Mo_5 cluster on α-cristobalite SiO2(101) with 4.9 Si-CH3 groups per nm², most stable cluster geometry obtained, surface reaction not included
functional: r²SCAN+rVV10
remark: this method missed its lab check; rests on an intact structure that is metastable against reacting with the surface
cluster binding energy per atom vs. separated adatoms on the surface (positive = bound): 2.29 eV
energy cost of splitting off one atom as an isolated adatom: 3.56 eV
energy required to break up into separate 3- and 2-atom clusters on the surface: 4.47 eV

glassy Si3N4, reaction Si-N + NH3 → Si-NH2 + H-N of one molecule with one Si-N bond, for one representative 1.74 Å Si–N bond, attacked Si coordinated by 4 N, leaving N by 3 Si, at 118° and 124° to the breaking bond
functional: r²SCAN+rVV10
remark: not checked against measurements; a learned potential made the glass; other bonds change too
energy of the pre-reaction complex relative to the gas-phase molecule and the bare glass: 1.63 eV

Pd2YSi2 [I4/mmm], at the r2SCAN equilibrium geometry
functional: r2SCAN
Fermi velocity averaged over the Fermi surface: 7.10 ×10⁵ m/s

unsupported 2-cation-layer (100) slab cleaved from ferroelectric o-HfO2 (Pca21), clean slab with relaxed in-plane lattice vectors, areas from the initial (as-cut) cell, polar axis along [001]
functional: LDA on r²SCAN+rVV10 geometries
remark: not checked against measurements; the film left that phase as it relaxed, and what it became depends on the search
surface excess energy per unit area relative to the parent crystal, averaged over both sides: 1.069 J/m2
ΔE_tot w.r.t. the bulk P21/c phase: 891.4 meV per cation
absolute vacuum-level difference between the two surfaces: 0.00 eV

half-monolayer (2×1) phase of O in triply coordinated sites on Mo(110), N atom (in N2; bonded to N) of reacted N2O (split into N2 (on Mo) and O (on Mo)), adsorption density 0.89 nm⁻²
functional: RPBE ΔSCF on r²SCAN+rVV10 geometries
remark: other products may be lower
BE(N 1s) relative to the Fermi edge with single-line experimental calibration: 398.84 eV

the reaction CH2C* + O* → CHC* + OH* on Ir(111)
functional: harmonic transition-state theory on r²SCAN+rVV10//rev-vdW-DF2
remark: the same calculation in rev-vdW-DF2 missed its lab check on barriers
log10 of the site-normalized forward rate constant in s⁻¹ at unit coverages, 200 °C: -3.4
log10 of the site-normalized forward rate constant in s⁻¹ at unit coverages, 300 °C: -0.5
log10 of the site-normalized forward rate constant in s⁻¹ at unit coverages, 400 °C: 1.6
300 °C reverse rate constant per site at unit coverages, log10(k/s⁻¹): 6.3

the reaction SiH2F* → SiHF* + H* on Si-terminated NiSi2(111)
functional: rev-vdW-DF2
remark: not checked against measurements
energy change of the surface reaction, each species adsorbed on its own: 0.05 eV

low-density amorphous InGaZnO4 (5.53 g/cm³), In atom (with a share of the trapped electrons; neighbours O at 2.06, 2.13, 2.29 and 2.40 Å; nearest metal In at 2.76 Å; 2.03 Å from the defect) at an O vacancy (charge 0; the missing O was bonded to 4 In; nearest metals In at 2.0 Å, In at 2.1 Å, In at 2.5 Å, In at 2.5 Å and Ga at 3.5 Å)
functional: LAK ΔSCF on r²SCAN geometries
remark: not checked against measurements; a learned potential made the glass
In 3d XPS binding energy shift vs. the mean over In atoms in the defect-free film: -0.34 eV

interstitial O in amorphous In-Ga-Zn oxide (In:Ga:Zn = 2:1:2), at a site where it rests at charge 0 as a peroxide ion, with O bonded to Zn at 1.99 Å, Zn at 1.99 Å, and O bonded to Zn at 1.96 Å, In at 2.24 Å
functional: HISS
remark: a learned potential made the glass; not checked against measurements, and a related check on crystals missed; a single hole may be bound too weakly; one site in one model; a lower form of another sort isn't counted
correlation energy U: -1.43 eV

Si-I, interstitial zinc, charge +1, spin 1/2, about Td symmetry, nucleus: Si with 4 Si at 2.36 Å, 7.08 Å from the atom with the most spin, mean of 4 alike
functional: HSE06
remark: probably depends on the cell's size
integrated spin magnetization in the atom's Voronoi volume: 0.001 electrons

disordered RuO2 layer on Ru(0001), with 3.8 OH per nm² (a model of ruthenium's native oxide), reaction Ru(tmm)(CO)3 → Ru(tmm)(CO)2* + CO (Ru(tmm)(CO)3 = tricarbonyl(trimethylenemethane)ruthenium) at a full inhibitor layer of bis(dimethylamino)dimethylsilane (bound by SiMe2(NMe2)2 + H* → SiC4H12N* + C2H7N; 1.9 per nm²), 1.57 nm² cell, gas at 10 Pa
functional: transition-state theory on r²SCAN+rVV10
remark: not checked against measurements; a spectator ligand has slipped on or left its metal; from a constrained structure, not a true saddle; one patch of a glass that a learned potential made; the constraint may raise the top; the true top may be higher; with estimated vibrations
log10 of the prefactor of the reaction from the adsorbed state in s⁻¹ at 250 °C: 12.4
log k (base 10, k in s⁻¹) for the surface reaction from the adsorbed state at 250 °C: -11.9

B-substituted wurtzite GaN (4.17% cation-site substitution), (0001) film, +2% biaxial strain, one Ga46B2N48 SQS
functional: r²SCAN+rVV10
(Z*11 + Z*22)/2 of Ga, mean, with axis 3 along c: 2.66 e
average Born effective charge of Ga, ∥ c: 2.78 e
(Z*11 + Z*22)/2 of B, mean, with axis 3 along c: 2.45 e
average Born effective charge of B, ∥ c: 2.36 e
(Z*11 + Z*22)/2 of N, mean, with axis 3 along c: -2.65 e
average Born effective charge of N, ∥ c: -2.76 e

SiC [P63mc], Ti on Si's site at the C core of the basal 30° Shockley partial, 4H polytype, Burgers vector 1/3⟨1-100⟩, line along ⟨11-20⟩, glide plane (0001), core structure: glide set, with its core atoms paired along the line, one defect per 12.3 Å of line
functional: HSE06 on r²SCAN geometries
remark: not checked against measurements
most stable charge state at the dislocation core with the Fermi level at mid-gap: 0.00 e
ground-state charge of the defect in bulk material away from the dislocation, EF at the middle of the band gap: 0.00 e
charge transition level ε(0/-1) in the bulk, relative to the VBM: 3.00 eV

single F-for-O substitution in an amorphous oxide with cation composition In:Ga:Zn = 2:3:1, site average
functional: HSE06
remark: a learned potential made the glass; not checked against measurements
energy of the oxygen vacancy filling reaction with half a molecule of F2 (defect charge 0 unfilled and +1 filled, Fermi level at the conduction band minimum, negative if favoured): -4.12 eV
energy of the oxygen vacancy filling reaction with half a molecule of F2 (defect charge +2 unfilled and +1 filled, Fermi level at the conduction band minimum, negative if favoured): -4.48 eV

CsCl-type RuAl bicrystal with Cl-for-Ru substitution at its Σ5 (310)[001] symmetric tilt boundary, 1.18 at/nm² of solute
functional: r2SCAN
remark: not checked against measurements
energy of segregation from the same kind of site in bulk RuAl to the most stable site (negative if bound): -1.83 eV

reaction Cu(dmap)2* → Cu(CH3N(CH3)CH2CH(CH2)O)(dmap)* + H* on Al-terminated θ-CuAl2(001) precovered with 1.6 dmap per nm², 1.83 nm² cell, dmap: 1-dimethylamino-2-propoxide
functional: RPBE//rev-vdW-DF2
remark: the surface itself rearranges; the layer rearranges into a higher form than its reference, and a lower one may exist; a lower path, on which other bonds change too, may exist
Ea,app (from the gas-phase reactant): 2.25 eV